* cubic SnPtRhNi (F-43m, #216): r2SCAN intraband plasma frequency 4.11 eV, rms electron group velocity at EF 3.41 ×10⁵ m/s, λ × ρ0 13.2 ×10⁻¹⁶ Ω m², spin polarisation of the current 41 %